Calculated properties

HSE06 gives a neutral As antisite on the P site (site 2 of 2) in In2PAs in Cc (32-atom cell) a calculated widest gap near the Fermi level of 0.803 eV and a calculated gap between filled and empty levels of 0.803 eV.